Simulation summary

* orthorhombic Hf2P2PdRu [#25]: MACE-MPA-0 (machine-learned potential) mean atomic volume 18 A^3/atom
* monoclinic ordered Sn4BiAs0.5P1.5 [#6]: DFT-LDA mean atomic volume 25 A^3/atom